Computed values

## Y2ScInN4 [Cm], -1.5% uniaxial strain along [100]
PBE results
distance from Sc to its farthest first-shell neighbor: 2.378 Å
⟨ε⊥⟩: 0.337 %

## ScNbNi2 [Pm], +2.4% uniaxial strain along [100]
PBEsol results
distance from Sc to its farthest first-shell neighbor: 2.686 Å
⟨ε⊥⟩: -0.803 %

## YSc6InN8 [Cmmm], (001)-plane biaxial strain: +4.5%
PBE results
distance from Sc to its farthest first-shell neighbor: 2.409 Å
lattice strain perpendicular to the (001) planes: -1.910 %

## ScNbH2 [Pmmm], (100)-plane biaxial strain: +2.4%
PBE results
distance from Sc to its farthest first-shell neighbor: 2.047 Å
lattice strain perpendicular to the (100) planes: -1.211 %